Computed values

When the reaction O-SiH3* + Me2NNH2 → O-SiH2(NHNMe2)* + H2 (co-reactant's ligand exchange; following O-H* + SiH3(NiPr2) → O-SiH3* + HNiPr2; the grafted Si is bonded to one O of the surface) on (101) face of α-cristobalite (SiO$_{2}$) bearing 4.9 single silanols (≡Si–OH) per square nanometre (cell area 1.63 nm²) is calculated with r2SCAN+rVV10, the highest occupied orbital energy E$_{HOMO}$ of the reacted slab (vacuum level at zero, any gaseous product desorbed) is -5.79 eV, the lowest unoccupied orbital energy of the slab on the vacuum scale after the step, once any gaseous product has left is -1.18 eV and the Δμ$_{⊥}$ per cell after the step vs. the surface before it (positive outward, any gas product removed) is 0.39 e Å.